DFT results

a Mg electrode on a-SiO2 was studied in r2SCAN with HSE06 band edges (remark: a learned potential made the glass; doubtful), where its Schottky barrier height for holes equals 5.87 eV.